Simulation summary

formula & space group & case & method & remark & result \\
\hline
SnI$_{2}$ & P3m1 & +2.25% shear deformation between [0001] and [1$\bar{1}$00] & r2SCAN+rVV10 & - & frequency of the lowest Γ-point optical mode (negative values denote imaginary frequencies) 12.98 cm-1 \\
NiScSi & P$\bar{6}$2m & - & r²SCAN & - & electronic density of states near the Fermi level (within about 0.2 eV) 0.347 states/eV per atom \\
SnSi$_{2}$Ge$_{2}$ & Cm & - & LDA & doubtful: it includes the strain energy of another functional's geometry & formation energy 0.1 eV per atom \\
ZnNiGe & Pmmm & - & HSE06 & - & calculated E$_{gap}$ 0.0 eV \\
CuNb$_{4}$ & Fmmm & - & PET-OMat-S (machine-learned potential) & without LO-TO splitting & highest-frequency Γ mode without LO–TO splitting 221 cm-1 \\
MgBeSi$_{2}$As$_{4}$ & I$\bar{4}$2m & - & HSE06 & - & average volume per atom 21 Å^3/atom \\
Sc2InN3 & Immm & - & PBEsol & without LO-TO splitting & highest-frequency Γ mode without LO–TO splitting 547 cm-1 \\
SnScSr & P4/nmm & - & r²SCAN & - & formation energy -0.7 eV per atom \\
Bi$_{2}$Cu$_{2}$Ba & P4/nmm & - & AM05 & doubtful & electronic density of states near the Fermi level (within about 0.2 eV) 0.366 states/eV per atom \\
GaPt$_{2}$Ca$_{2}$ & Immm & using the Ca$_{2}$Pt$_{2}$Sn cell parameters & HSE06 & without LO-TO splitting & highest-frequency Γ mode without LO–TO splitting 198 cm-1 \\
CdAg$_{2}$SiSe$_{4}$ & I$\bar{4}$2m & under uniaxial strain of -0.5% in the [001] direction & B3LYP+SOC & - & frequency of the lowest Γ-point optical mode (negative values denote imaginary frequencies) 37.06 cm-1 \\
ZrTaCGe & P$\bar{6}$m2 & - & HSE06 & - & calculated E$_{gap}$ 0.0 eV \\
omega-Nb & - & under uniaxial strain of +3% in the [1$\bar{1}$00] direction & GFN1-xTB (tight binding) & - & E$_{strain}$ -0.720 meV atom⁻¹; uniaxial tensile stress (negative in compression) -0.125 GPa \\
marcasite-type NiSb$_{2}$ & - & - & LDA & - & electronic density of states near the Fermi level (within about 0.2 eV) 0.429 states/eV per atom \\
FeRuSi8 & Cmmm & - & PBEsol & - & density ρ 4.313 g/cm3; ⟨d$_{NN}$⟩ 2.312 angstrom; unit-cell edge length a 5.330 angstrom; b 10.35 angstrom; c 5.325 angstrom; mean Ru-site bond distance (CN = 8) 2.394 angstrom \\
Pb$_{4}$CGe$_{3}$ & P$\bar{4}$m2 & +1.5% (001) biaxial strain & PBEsol & - & electronic density of states near the Fermi level (within about 0.2 eV) 0.261 states/eV per atom; E$_{strain}$ 2.293 meV atom⁻¹; mean in-plane stress σ$_{∥}$ (positive = tensile) 0.860 GPa \\
CoNi2Ga & P4/mmm & on the lattice of PtNi2Ga & MACE-MPA-0 (machine-learned potential) & without LO-TO splitting & highest-frequency Γ mode without LO–TO splitting 192 cm-1 \\
CrZnF$_{6}$ & R$\bar{3}$ & under uniaxial strain of +2.4% in the [0001] direction & GAM & - & total magnetic moment per atom 0.2 μB per atom \\
CuSbTe & Pnma & - & PET-OMAD-S (machine-learned potential) & without LO-TO splitting & highest-frequency Γ mode without LO–TO splitting 200 cm-1 \\
V$_{4}$Ta$_{5}$Hf$_{3}$ & I4mm & - & rVV10 & doubtful: it includes the strain energy of another functional's geometry & alloy formation enthalpy from the P4/nmm parent compounds Ta$_{2}$V and Hf$_{2}$V 42.08 meV atom⁻¹ \\
Pt$_{2}$Ta & Immm & +1.2% shear deformation between [100] and [010] & HSE06 & - & electronic density of states near the Fermi level (within about 0.2 eV) 0.419 states/eV per atom; average v$_{F}$ 7.419 10⁵ m/s; E$_{strain}$ 1.172 meV atom⁻¹; shear stress σ$_{s}$ 1.976 GPa \\
BaCuAs & P-6m2 & - & vdW-DF2 & - & formation energy -0.8 eV per atom \\
AgLi$_{4}$Cl$_{5}$ & R3m & - & LDA & - & average volume per atom 20 Å^3/atom \\
GaCuHf & P$\bar{6}$m2 & - & PBEsol & - & elastic constant C$_{33}$ 191.2 GPa; elastic constant C$_{44}$ 103.8 GPa; isotropically averaged Drude plasma energy 2.912 eV; free-carrier plasma energy in the ab plane 3.227 eV; intraband plasma energy for polarisation parallel to the c axis 2.148 eV; direction-averaged ρλ 29.87 10⁻¹⁶ Ω m² \\
Fe3CuNi2Ge2 & Fmmm & - & HSE06 & doubtful & average volume per atom 12 Å^3/atom \\
NiRhAg$_{4}$ & I422 & - & AM05 & - & total magnetic moment per atom 0.1 μB per atom \\
MgTiRhAl & F-43m & - & evGW0@r2SCAN & - & calculated direct gap E$_{g}$,dir 1.647 eV \\
rhombohedral ordered Cs$_{0.5}$Na$_{0.5}$SnCl$_{3}$ & R3 & - & PBEsol & without LO-TO splitting & highest-frequency Γ mode without LO–TO splitting 247 cm-1 \\
Ag$_{3}$AsSe$_{4}$ & P$\bar{4}$3m & -0.8% (111) biaxial strain & HSE06 & doubtful & calculated direct gap E$_{g}$,dir 0.678 eV \\
IrPSe & P2$_{1}$3 & - & PET-OMat-S (machine-learned potential) & - & v$_{L}$ (polycrystal) 5.691 km/s; speed of sound (shear waves, polycrystal) 3.357 km/s; Debye temperature from elastic wave velocities 433.0 K \\
CuK$_{4}$P$_{2}$S$_{8}$ & P$\bar{1}$ & - & EV93 & doubtful & m$_{h}$* (harmonic average over directions) 4.197 m₀ \\
HgCd$_{2}$MgO$_{4}$ & R3m & - & LDA & doubtful: it includes the strain energy of another functional's geometry & formation energy -1.3 eV per atom \\